{"formula": "one additional O atom incorporated in an amorphous Ru46W28N26 matrix", "case": "strongest binding site in one cell, W neighbor distances 2.08/2.09/2.12/2.29 Å", "xc": "r2SCAN", "remark": "a most stable site has a host atom moved to another place, and a lower one may have been missed; a learned potential made the glass", "Bader charge of O [e]": -1.17, "rough partial volume of O [Å³]": 9.8, "largest displacement of a host atom (one of N) [Å]": 2.31}